| Compound | System | Method | Remark | Result |
|---|---|---|---|---|
| TiN(111), with a full layer of O in the places of the next N, and H on one O in three | reaction O-H* + Ru(C6H6)(chd) → O-Ru(chd)(C6H6·H)* (Ru(C6H6)(chd) = (benzene)(1,3-cyclohexadiene)ruthenium), 0.93 nm² cell | rev-vdW-DF2//r²SCAN+rVV10 | r2SCAN+rVV10 missed its lab check on barriers | energy barrier with respect to the adsorbed state 2.01 eV; TS energy relative to separated reactants 1.19 eV |
| methyl-terminated amorphous SiO2 with residual OH (2.8 Si-CH3 and 1.4 OH per nm²), a model of SiOCH | reaction OH* + PhPO3H2 → C6H6O3P* + H2O (PhPO3H2 = phenylphosphonic acid), in-plane cell area 1.45 nm² | rev-vdW-DF2//r²SCAN+rVV10 | r2SCAN+rVV10 missed its lab check on barriers; a higher saddle may lie on the way; one patch of a glass that a learned potential made; the slab may have a lower form | energy barrier with respect to the adsorbed state 0.96 eV; TS energy relative to separated reactants -0.36 eV |
| aminated monoclinic HfO2(001) with 3.8 × 10¹⁴ cm⁻² bridging NH2 and 3.8 × 10¹⁴ cm⁻² bridging OH | reaction O-H* + Ru(tmm)(CO)3 → O-Ru(CO)3(tmm·H)* (Ru(tmm)(CO)3 = tricarbonyl(trimethylenemethane)ruthenium), in-plane cell area 1.06 nm² | rev-vdW-DF2//r²SCAN+rVV10 | r2SCAN+rVV10 missed its lab check on barriers; a lower path may exist; a lower, reacted state exists; crowded by its periodic images; the slab has a lower form | energy barrier with respect to the adsorbed state 2.53 eV |